1. Cs6Au2ClF3 (C2/m): r2SCAN+rVV10 field gradient Vzz (Au) 22.2 ×10²¹ V/m², field gradient's asymmetry (Au) 0.22, quadrupole coupling size (Au) 294 MHz, highest NQR line (Au) 148 MHz
2. KAu(SO4)2 (P-1): r2SCAN quadrupole coupling size (Au) 83.3 MHz, highest NQR line (Au) 42.7 MHz
3. amorphous N57.14Si42.86, Co_Si, site-averaged, EF at VBM, μ from fcc Co and elemental Si: r2SCAN (remark: the same calculation in HSE06 failed its lab check in oxides; a learned potential made the glass) formation energy (charge 0) 4.69 eV, formation energy (charge -1) 5.04 eV, formation energy (charge -2) 6.51 eV, formation energy (charge -3) 9.68 eV
4. ordered LaGa0.5Al0.5 (P2_1/m): r2SCAN field gradient Vzz (Ga) -0.38 ×10²¹ V/m², field gradient's asymmetry (Ga) 0.61, quadrupole coupling size (Ga) 1.57 MHz, highest NQR line (Ga) 0.833 MHz, field gradient Vzz (Al) -0.86 ×10²¹ V/m², field gradient's asymmetry (Al) 0.65
5. Mo2Fe3Ge (R-3m): r2SCAN with spin–orbit coupling orbital moments (spins along c, Fe) 0.055 μB, orbital moments (spins along a, Fe) 0.067 μB, orbital moments (spins along a, Ge) -0.001 μB
6. CuMgP4O12 (C2/c), T/K = 300: r2SCAN lattice thermal conductivity within one 100 nm grain (a) 1.9 W/(m K), lattice thermal conductivity within one 100 nm grain (b) 2.0 W/(m K), lattice thermal conductivity within one 100 nm grain (c) 2.0 W/(m K)
7. amorphous Sr0.8Nb0.2O1.3 on a GaN substrate: r2SCAN with hybrid band edges (remark: a learned potential made the glass; this method missed its lab check) hole barrier 0.221 eV
8. Mn(OH)Cl (Pnma): r2SCAN+U+rVV10 rms displacement along one axis at 0 K (Mn) 0.053 Å, rms displacement along one axis at 0 K (O) 0.063 Å, rms displacement along one axis at 0 K (H) 0.147 Å, rms displacement along one axis at 0 K (Cl) 0.059 Å
9. Rb3As (P6_3/mmc), holes: r2SCAN with spin–orbit coupling (remark: The undoped crystal's own electrons and holes change the coefficient by 10 μV/K or more up to 10¹⁹ per cm³ at 300 K, up to 10²⁰ at 600 K and up to 10²¹ at 900 K, and the second set's often at heavier doping and lower temperature too. Those values, of which some even have their sign reversed, hang on the gap, and on giving electrons and holes the same relaxation time. r2SCAN usually makes a gap too narrow. HSE06 gives these bands a gap of 0.39 eV) Seebeck coefficient at 300 K (doping 1e+18 per cm³) -120 μV/K
10. Na2CuP (Cmcm): r2SCAN shifted to the HSE06 gap direct absorption at 589 nm 35 per μm
11. In2Sn3S7 (P21/m), holes: r2SCAN with spin–orbit coupling (remark: The undoped crystal's own electrons and holes change the coefficient by 10 μV/K or more up to 10¹⁸ per cm³ at 600 K and up to 10¹⁹ at 900 K, and the second set's often at heavier doping and lower temperature too. Those values hang on the gap, and on giving electrons and holes the same relaxation time. r2SCAN usually makes a gap too narrow. HSE06 gives these bands a gap of 1.02 eV) Seebeck coefficient at 300 K (doping 1e+21 per cm³) 34 μV/K
12. AuHfN (R-3m): r2SCAN field gradient Vzz (Au) -10.4 ×10²¹ V/m², field gradient's asymmetry (Au) 0.00, quadrupole coupling size (Au) 138 MHz, highest NQR line (Au) 69.0 MHz, field gradient Vzz (Hf) 18.1 ×10²¹ V/m²
13. SrIrGeSi2 (I4mm): r2SCAN field gradient Vzz (Ir) -1.76 ×10²¹ V/m², field gradient's asymmetry (Ir) 0.00
14. Gd2Zn(SO4)2(TeO3)2 (P-1), T/K = 300: r2SCAN lattice thermal conductivity 2.0 W/(m K), isotopically pure lattice thermal conductivity 2.0 W/(m K), lattice thermal conductivity in 100 nm grains 1.6 W/(m K), lattice thermal diffusivity 0.95 mm²/s, heat capacity weighted anharmonic linewidth percent of frequency 2.5
15. LaIrIn2Bi (P4/mmm), 193Ir Mössbauer spectrum: r2SCAN+rVV10 quadrupole splitting (Ir) 9.39 mm/s, field gradient Vzz (Ir) 60.9 ×10²¹ V/m², field gradient's asymmetry (Ir) 0.00
16. Li2SrIrF8 (P-1): r2SCAN theoretical band gap with spin-orbit coupling 0.89 eV
17. RuIrO4 (Cmmm): HSE06 theoretical band gap 0.10 eV
18. Ba2IrPdN (P4/mmm): r2SCAN+rVV10 field gradient Vzz (Ir) -66.9 ×10²¹ V/m², field gradient's asymmetry (Ir) 0.00
19. Bi3InTe6 (R3m), holes: r2SCAN with spin–orbit coupling (remark: The undoped crystal's own electrons and holes change the coefficient by 10 μV/K or more up to 10¹⁹ per cm³ at 300 K, up to 10²⁰ at 600 K and up to 10²⁰ at 900 K, and the second set's often at heavier doping and lower temperature too. Those values, of which some even have their sign reversed, hang on the gap, and on giving electrons and holes the same relaxation time. r2SCAN usually makes a gap too narrow. HSE06 gives these bands a gap of 0.03 eV) Seebeck coefficient at 600 K (doping 1e+19 per cm³) -11 μV/K, Seebeck coefficient at 600 K (doping 1e+21 per cm³) 88 μV/K
20. YCo4Ge2 (P42/mnm): r2SCAN with spin–orbit coupling magnetic anisotropy constant 1.67 MJ/m³, magnetic anisotropy energy 0.26 meV per magnetic atom, magnetic anisotropy field 5.8 T, magnetic hardness parameter 2.02, bound on the energy product 102 kJ/m³
21. MgEr/AlGaN2(10-10) Schottky junction: r2SCAN interface energy -0.62 J/m²
22. Nb2FePd9 (P4/mmm): r2SCAN mean Bader basin volume (Nb) 12.7 Å³, mean Bader basin volume (Fe) 11.5 Å³, mean Bader basin volume (Pd) 16.0 Å³
23. K2Cr2SnS6 (C2/m): r2SCAN with spin–orbit coupling orbital moments (spins along [1 0 0.08], Cr) -0.017 μB, orbital moments (spins along [0.21 0 1], Cr) -0.017 μB
24. La2Fe2Al (Cmmm): r2SCAN Neel temperature 561 K, mean field temperature 1170 K, Curie Weiss temperature 1100 K